Calculated properties

r2SCAN run on LaIr2B2 [#70] finished: theoretical density = 11.80 g/cm³, mean nearest-neighbor separation = 2.292 Å, cell parameter a = 6.115 Å, cell length b = 9.434 Å, c = 10.63 Å, average Ir-site bond length (4 nearest neighbors) = 2.137 Å